We ran PBEsol with the coupling to phonons on BiGaPd5 in P4/mmm and found that its Sommerfeld coefficient γ is 4.22 mJ/(mol K²).

We ran the learned potential PET-MAD, at its own relaxed structure and not DFT's on HfSbTa in I4/mmm and found that its volume, as a learned potential alone relaxes it is 20.60 Å³ per atom, its formation energy, as a learned potential alone relaxes it is -0.371 eV per atom and its energy above rivals, as a learned potential alone relaxes it is 40 meV per atom.

We ran r2SCAN on bismuth niobate (BiNbO4) in I4_1/amd and found that its density is 6.46 g/cm³, its energy above competing phases is 131 meV/atom and its cohesive energy is 5.52 eV/atom. In the lab, BiNbO4 (phase not stated) shows a density of 7.297 g/cm³ (from XRD lattice parameters).

We ran r2SCAN on AsNa7Pd4 in P3m1 and found that its share of sunlight that a flat surface absorbs is 40 %, its plasmonic quality −ε1/ε2 at 633 nm is 0.49, its reflectance at 633 nm is 58 %, its transmittance of daylight through a film 10 nm thick is 43 %, its contrast of the reflectance between polarisations at 633 nm is 6 points and its ratio of the second-greatest to the greatest of the three principal plasma energies is 1.

When BaCuH3 in Pm-3m is calculated with r2SCAN, the formation energy is -0.35 eV per atom.

When Ga5P4Sb in Imm2 is calculated with r2SCAN, the electron effective mass is 0.30 electron masses.

When CsPd2Se3 in R-3m is calculated with r2SCAN+rVV10 (remark: without LO-TO splitting), the highest zone-center phonon is 243 cm⁻¹.

When KCuAu2S2 in P21/m is calculated with PBEsol, the static dielectric constant is 11.1.